Computed values

ordered Hf0.5Ti0.5Mo3 (space group Cmmm); MACE-MPA-0 (machine-learned potential); formation energy per atom: -0.07 eV atom⁻¹
Hf-Ta-Nb-Al compound Hf6TaNbAl4 (space group C2/m); HSE06; formation energy per atom: -0.31 eV atom⁻¹
strontium nickel bromide SrNiBr6 (space group R-3m); HSE06 (remark: doubtful: it relaxed to a cell whose proportions differ from the given one's by over 8%); formation energy per atom: -1.04 eV atom⁻¹
VMn2 (space group I4/mmm); r2SCAN; formation energy per atom: 0.13 eV atom⁻¹